{"compound": "bare Cu(100)", "system": "band of the symmetric C-H stretch of CH3 bonded to Si (3 modes per cell) at the reacting site after the step SiMe3(NMe2) → SiMe3* + NMe2*, 1.0 nm² cell", "method": "rev-vdW-DF2", "remark": "not checked against measurements; the product may have lower forms", "per-cell infrared absorption intensity for light polarized normal to the surface [km/mol]": 35}
{"compound": "bilayer of WSiGeN4 (N-Ge-N-W-N-Si-N from the bottom) on WSi2N4 in AbBcBbA BcCaCcB stacking", "system": "atomic planes listed from the bottom, A/B/C for anions, layers strained to share one in-plane unit cell", "method": "HSE06 on r²SCAN+rVV10 geometries", "remark": "not checked against measurements", "absolute Γ-point VBM position (referenced to the vacuum above) [eV]": -4.763, "proportion of the valence-band-edge state localised in layer 1 from the bottom [%]": 99, "proportion of the valence-band-edge state localised in layer 2 from the bottom [%]": 1, "energy of the conduction band bottom at K with the top-side vacuum level set to zero [eV]": -2.977, "fraction of the CBM state localized on layer 1 from the bottom [%]": 0.00, "fraction of the CBM state localized on layer 2 from the bottom [%]": 100}